First-principles data

ωB97M-V/SMD//B3LYP-D4 run on third intermediate in the aqueous cleavage of the Si-O bond of SiF3-OTi(OH)3 (a cluster model of a silicate of Ti) by F⁻, 3 further explicit waters, etchant at 1 mol/L, associative path; at this point: adduct finished: WBI of the Si–O bond to the leaving group = 0.51, IAO atomic charge at the Si centre = 1.95 e, net atomic charge of the leaving O from IAO population analysis = -0.74 e
ωB97M-V/SMD//B3LYP-D4 run on second transition state in the aqueous cleavage of the Si-O bond of SiF3-OSi(NH2)3 (a cluster model of silicon oxynitride) by H3PO4, 3 further explicit waters, etchant at 1 mol/L, associative path; at this point: Si-O forms finished: WBI of the Si–O bond to the leaving group = 0.61, IAO atomic charge at the Si centre = 2.00 e, net atomic charge of the leaving O from IAO population analysis = -1.00 e, Si-O WBO (bond being formed) = 0.07